Calculated properties

| Formula | Symmetry | System | Method | Largest shift of a host atom [Å] |
|---|---|---|---|---|
| Mo3TiS8 | Pmm2 | O_i×, calculated in a cell of 24 atoms | r2SCAN+D3(BJ) | 0.626 |
| Hg2Zn5Te7 | R3m | neutral Te interstitial, 42-atom cell | r²SCAN | 1.480 |